Computed values

InGaZnO4 (P2/m), vacancy of Ga next to a vacancy of O, Ga and Zn ordered in rows, charge 0, spin 1/2, on the O site with 2 Ga and 2 Zn at a mean 1.99 Å, about C1 symmetry, nucleus: Zn with 4 O at 1.96 to 1.99 Å, 1.99 Å from the atom with the most spin / r²SCAN on HSE06 geometries / ⁶⁷Zn quadrupolar coupling constant C_Q: 9.68 MHz / ∫(ρ↑ − ρ↓) dV over the atom's Voronoi cell: 0.010 electrons
B4 ZnO, magnesium atom occupying a zinc lattice site next to a missing zinc atom, charge +1, spin 3/2, about Cs symmetry, nucleus: Zn with 4 O at 1.94 to 2.01 Å, 3.97 Å from the atom with the most spin, mean of 2 alike / DD-PBE0 on HSE06 geometries / ⁶⁷Zn quadrupolar coupling constant C_Q: 17.6 MHz / ∫(ρ↑ − ρ↓) dV over the atom's Voronoi cell: 0.006 electrons